Calculated properties

Formula & Symmetry & Case & Theory & Remark & Result \\
\hline
gaseous Ti(nPr)(OMe)3 & - & - & PBE0-D3(BJ) & - & Ti-C bond length (central atom to ligand) 2.081 Å; Ti-O bond length (central atom to ligand) 1.782 Å; intrinsic atomic orbital (IAO) charge of the central Ti atom 1.44 e; QTAIM charge on the central Ti 2.19 e \\
Nb- and N-doped o-Hf₀.₅Zr₀.₅O₂ (Pca2₁), Nb on 6.25% of cation sites and N on 3.12% of anion sites & - & fully relaxed Hf₁₅Zr₁₅Nb₂O₆₂N₂ supercell, one special quasi-random structure & LDA & not checked against measurements & calculated E_gap (counting any defect levels) 3.1 eV \\
SiH₄ on unpassivated TiC(100) & - & intact molecule, surface coverage 0.82 nm^-2 & r2SCAN+rVV10 & at best metastable, as a reacted form is lower in r2SCAN+rVV10 & adsorbate charge state from Bader charge analysis (net charge, electron gain negative) 0.09 e; ΔΦ 0.24 eV \\
aqueous conversion of [Cu(H2PO2)(H2O)5]⁺ (octahedral, doublet, ligand bound by 1 O) to [Cu(H2PO2)(H2O)3]⁺ (square planar, doublet, ligand bound by 1 O) & - & balanced by liquid water; ligand, in any protonation state: hypophosphite & ωB97M-V/SMD//B3LYP-D4 with no outer waters & not checked against measurements & ΔG⦵ at 25 °C 15.4 kJ mol⁻¹ \\
wurtzite ZnO & P63mc & S on O's site, neutral, 1e20 defects/cm³, averaged over directions & r2SCAN + T-matrix and Boltzmann transport & this method missed its lab check & lattice thermal conductivity κL at 300 K for a boundary mean free path of 20 nm 9.93 W m⁻¹ K⁻¹; lattice thermal conductivity κL at 300 K for a boundary mean free path of 100 nm 18.5 W m⁻¹ K⁻¹; lattice thermal conductivity κL at 300 K for a boundary mean free path of 1000 nm 29.4 W m⁻¹ K⁻¹ \\
Si(CH3)2(OC(CH3)(CHC(CH3)(O))) adsorbed on Ni(111) & - & - & rev-vdW-DF2 & - & nearest-neighbour C_ads–Ni_surf distance 2.00 Å; nearest-neighbour O_ads–Ni_surf distance 1.98 Å; nearest-neighbour Si_ads–Ni_surf distance 2.25 Å; longest C-C bond length in the adsorbate 1.51 Å; largest C-O bond length inside the adsorbate 1.37 Å; O-Si bond length of the adsorbed species 1.73 Å \\
hexagonal ZrB₂ & P6/mmm & Ru diffusion via vacancies, on the Zr sublattice, in a pair with one Zr vacancy & r2SCAN & - & Bader charge on Ru in the most stable configuration 0.27 e; Ru magnetic moment in the lowest-energy configuration 0.0 μB; defect-induced volume change upon relaxation, lowest-energy state -9.7 Å³; shortest Ru-B distance in the lowest-energy state 2.45 Å; shortest Ru-Zr distance in the lowest-energy state 3.08 Å \\
amorphous SiO₂ with a methylated surface, used as a model of SiOCH, having 2.8 Si-CH₃ and 1.4 OH per square nanometer & - & TiCl4 adsorbed, slab cell with a surface area of 1.45 nm² & r2SCAN+rVV10 & not checked against measurements; one patch of a glass that a learned potential made; the slab may have a lower form & molecular E_ads, negative for exothermic adsorption -0.58 eV \\
SiCl + Cl channel of gas-phase SiCl₂ dissociation & - & - & PBE0-D3(BJ)//ωB97X-D3(BJ) & not checked against measurements & BDE(0 K) 4.40 eV \\
fourth transition state in the aqueous cleavage of the Si-N bond of SiF3-NHSiH3 (a cluster model of silicon nitride) by H3PO4 & - & 3 further explicit waters, etchant at 1 mol/L, associative path; at this point: Si-N breaks and 3 H transfers & ωB97M-V/SMD//B3LYP-D4 & - & IAO atomic charge at the Si centre 2.02 e; IAO atomic charge on the departing N atom -1.03 e \\
bare C54-TiSi2(001) & - & C atom (bonded to 3 H and In, and to Ti of the surface) of intact adsorbed InMe3, coverage 0.64 per nm² & PBEsol ΔSCF on r2SCAN+rVV10 geometries & its lab check passed, but had no case like this; the thin slab distorts; the surface is metastable, as it has a lower form; at best metastable, as a reacted form is lower & C 1s core-electron binding energy (CEBE) from EF on a scale anchored to one measured line 283.65 eV \\
gas-phase dissociative electron attachment e⁻ + Si(CH2Ph)(OMe)3 → Si(OMe)3⁻ + CH2Ph & - & - & B2GP-PLYP-D3(BJ)//ωB97X-D3(BJ) & not checked against measurements; spin-contaminated & thermochemical threshold at 0 K 2.44 eV \\
cubic Mo & Im-3m & freestanding nanowire (growth direction [100], diameter 0.75 nm), periodic cell of 9 atoms, current parallel to the wire, at 300 K & PBEsol + non-self-consistent spin-orbit coupling on rescaled r2SCAN geometries & not checked against measurements; functionals differ widely on its moments & ballistic Landauer conductance at μ − EF = -0.2 eV 11.2 G₀; ballistic Landauer conductance at μ − EF = -0.1 eV 12.8 G₀; ballistic Landauer conductance at μ − EF = +0.1 eV 11.9 G₀; ballistic Landauer conductance at μ − EF = +0.2 eV 9.43 G₀ \\
bare Cu(111) versus AlN(0001), with NH₂ on three in four of the top Al atoms and NH₃ on the rest & - & initial uptake of HfCl4 after the inhibitor acetic acid (100 Pa; a full layer wherever it stays), precursor partial pressure 10 Pa & transition-state theory on rev-vdW-DF2//r2SCAN+rVV10 (no better than guessing on published processes) & this method missed its lab check on sticking probabilities; first steps on ideal surfaces, not a film's selectivity; the limits are for a further step that takes 1 s or no time; this approach missed its lab check on selectivity; uptake on Cu(111) is rough & lower limit of log10 of the uptake-rate ratio Cu(111)/AlN at 350 °C -8.9; log10(uptake rate on Cu(111) / uptake rate on AlN) at 350 °C, upper limit 2.1 \\
amorphous In-Ga-Zn-O (In:Ga:Zn = 3:1:1) & - & In atom (bonded to 5 O; 3.84 Å from the defect) at an O vacancy holding one H (charge +1; as H on metal; the missing O was bonded to 2 In and 2 Zn; nearest metals Zn at 2.0 Å, In at 2.1 Å, In at 2.4 Å, Zn at 2.6 Å and Zn at 3.1 Å) & LAK on r2SCAN geometries & such values missed their lab check, which had only other elements; a learned potential made the glass & C_Q (e²qQ/h) of ¹¹⁵In 255 MHz \\
AlMe3 adsorbed on hydroxylated hexagonal La2O3(0001), with 10.0 OH per nm² & - & coverage 0.83 per nm², intact & rev-vdW-DF2//r2SCAN+rVV10 & not checked against measurements; one of several forms of this termination; counts from the monomer, though the vapour can be largely dimers; the surface is metastable, as it has a lower form; a bond of the surface opens & adsorbate binding energy Eb (more negative = stronger binding) -1.90 eV \\